Computed values

With DFT-PBEsol, we obtain for the Hf$_2$ZnC(11$\bar{2}$0) surface in No. 166 (film 6.5 angstroms in thickness) a computed band gap of 0.00 eV.
With DFT-HSE06, we obtain for Ta4CN3 in P-6m2 a density of states N(E) averaged over approximately E$_F$ ± 0.4 eV of 0.288 states/eV per atom.
Calculations on the neutral platinum self-interstitial ($\mathrm{Pt_{i}}$) in Cs$_2$PtH$_4$ in No. 136 (28-atom simulation cell, with respect to the elemental phases) with vdW-DF3-opt1 yield a ΔE$_f$ of 1.34 eV.
With PBEsol+SOC, we obtain for Ti substituting for Al in RuAl2 in I4/mmm (1 in 18) a computed energy of the lowest unoccupied state relative to the highest occupied state of 0.000 eV.
Calculations on an arsenic atom occupying a tin lattice site ($\mathrm{As_{Sn}}$) (6-fold site) in Ni$_3$Sn$_2$ in No. 12 (1 out of 12) with AM05 (remark: doubtful: it includes the strain energy of another functional's geometry) yield a substitution energy of 0.22 eV.
Calculations on V$_4$CuAgGa$_2$ in No. 6 with HSE12s yield a computed band gap of 0.00 eV.
With DFT-HSE06, we obtain for the (100) surface of TaAlB in Cmcm (8.2 Å film) a vacuum work function of 4.58 eV.
Calculations on the heazlewoodite-type Ni$_3$Se$_2$(0001) surface (film 9.5 angstroms in thickness) with PBEsol+DMFT yield a computed band gap of 0.00 eV.